First-principles data

Calculations on Sc3NiGa3Ge2 [P-62m] with DFT (LDA) yield a D(E) averaged from about 0.2 eV below to about 0.2 eV above EF of 0.524 states/eV per atom.